Calculated properties

When perovskite YScO<sub>3</sub> is calculated with r²SCAN+rVV10, the shear modulus of elasticity is 91 GPa and the modulus of elasticity is 235 GPa.
When Ti<sub>3</sub>Co<sub>2</sub>Ga<sub>3</sub> (No. 189) is calculated with DFT (r2SCAN), the shear modulus of elasticity is 84 GPa and the modulus of elasticity is 212 GPa.
When TiAuAl (P63/mmc) is calculated with r²SCAN+rVV10, the shear modulus of elasticity is 66 GPa and the modulus of elasticity is 173 GPa.
When YRhGe2 (Immm) is calculated with DFT (r2SCAN), the shear modulus of elasticity is 55 GPa and the modulus of elasticity is 143 GPa.
We ran r²SCAN+rVV10 on AuGeAs (No. 5) and found that its shear modulus of elasticity is 40 GPa and its modulus of elasticity is 102 GPa.
When ZrNi<sub>2</sub>Ge<sub>3</sub> (No. 139) is calculated with DFT (r2SCAN), the shear modulus of elasticity is 77 GPa and the modulus of elasticity is 195 GPa.
We ran DFT (r2SCAN) on Zr3NbN4 (Pm-3m) and found that its shear modulus of elasticity is 154 GPa and its modulus of elasticity is 389 GPa.
We ran r²SCAN+rVV10 on TaW<sub>2</sub>B<sub>4</sub> (No. 71) and found that its shear modulus of elasticity is 224 GPa and its modulus of elasticity is 553 GPa.
When Tl<sub>4</sub>SiS<sub>4</sub> (No. 9) is calculated with r²SCAN+rVV10, the shear modulus of elasticity is 8 GPa and the modulus of elasticity is 22 GPa.
When Ga<sub>3</sub>SiCN<sub>3</sub> (No. 6) is calculated with DFT (r2SCAN), the shear modulus of elasticity is 133 GPa and the modulus of elasticity is 328 GPa.
We ran DFT (r2SCAN) on KSr<sub>2</sub>BiF<sub>8</sub> (No. 139) and found that its shear modulus of elasticity is 31 GPa and its modulus of elasticity is 81 GPa.
When Pt<sub>2</sub>In<sub>3</sub> (No. 164) is calculated with DFT (r2SCAN), the shear modulus of elasticity is 47 GPa and the modulus of elasticity is 126 GPa.